DFT results

At the ωB97M-V//r2SCAN+rVV10 level, the reaction BH3(g) → BH2* + H* (dissociative adsorption) at two neighbouring rebonded atoms at a step's foot (bare Si and bare Si) on otherwise H-covered Si(001)-(2×1) with SB steps (rebonded) (4.73 nm² supercell) (remark: not checked against measurements) shows a reaction energy (from the separated reactants to the product) of -2.65 eV.
According to harmonic transition-state theory on RPBE//rev-vdW-DF2, the reaction Mo((CH3)3CN)2(N(CH3)2)2* → Mo((CH3)3CN)2(N(CH3)2)* + N(CH3)2* on Mo(110) precovered with 4.6 H per nm² (1.75 nm² cell) (remark: may be too fast, as any rise to the separated fragments isn't counted) has a log10 of the forward rate constant in s⁻¹ (200 °C) of 6.6, a log10 of the forward rate constant in s⁻¹ (300 °C) of 7.7, a log10 of the forward rate constant in s⁻¹ (400 °C) of 8.6 and a log10 of the reaction probability per collision from the gas (300 °C, if the layer doesn't block it) of -13.2.